Computed values

Task: estimate the r²SCAN result for CaHf4Rh5 (space group P4/mmm, no. 123).
Answer: volume 18.0 Å³ per atom

Task: estimate the r²SCAN result for TiPd8Ge2 (space group C2/m, no. 12).
Answer: volume 15.1 Å³ per atom

Task: estimate the r²SCAN result for Mg5Pd (space group Pmma, no. 51).
Answer: volume 20.4 Å³ per atom

Task: estimate the r²SCAN result for Ti6Pd5Cu (space group Immm).
Answer: volume 15.2 Å³ per atom

Task: estimate the r2SCAN+rVV10 result for Rb2PmDySe4 (space group P2/m, no. 10).
Answer: volume 30.9 Å³ per atom

Q: What does r2SCAN+U+rVV10 give for CsLiMnCl6 (space group P312)?
A: The volume is 29.0 Å³ per atom.

Q: What does r2SCAN+rVV10 give for Na2PuCl5 (space group Cmcm, no. 63)?
A: The volume is 30.3 Å³ per atom.

Task: estimate the r²SCAN result for SrMgRhGe2 (space group I-4m2, no. 119).
Answer: volume 20.3 Å³ per atom

Task: estimate the r²SCAN result for TaW2Cr (space group F-43m, no. 216).
Answer: volume 15.3 Å³ per atom

Q: What does r²SCAN give for La3CoSn (space group Pm-3m, no. 221)?
A: The volume is 29.5 Å³ per atom.

Task: estimate the r²SCAN result for LiRuO4 (space group Cmcm).
Answer: volume 12.7 Å³ per atom

Task: estimate the r2SCAN+rVV10 result for C26H18N6PtS4 (space group P-1, no. 2).
Answer: volume 11.4 Å³ per atom